Formula; Space group; System; Method; Remark; Initial-state ΔEB(Si 2p) w.r.t. perfect crystal (avg. of 3 atoms at r = 3.0 Å from defect center, lower-valued of 2 site types at this r) [eV]; Si 2p BE(defective) − BE(pristine), initial state only, 3-atom mean for the higher-valued of 2 kinds of site at 3.0 Å from the defect centre [eV]; Si 2p binding-energy shift from the defect-free crystal in the initial-state approximation (average of 2 atoms 4.0 Å from the defect center) [eV]; Initial-state ΔEB(Si 2p) w.r.t. perfect crystal (avg. of 3 atoms at r = 4.9 Å from defect center, lower-valued of 2 site types at this r) [eV]; Si 2p BE(defective) − BE(pristine), initial state only, 3-atom mean for the higher-valued of 2 kinds of site at 4.9 Å from the defect centre [eV]
diamond cubic Si; Fd-3m; S on Si's site next to Zn on Si's site, charge 0; r2SCAN; "such values missed their lab check; one k-point can split like atoms by about 0.3 eV; the frozen core may make Si's shifts 10 to 20% too large"; -0.72; 1.04; 0.16; -0.18; 0.18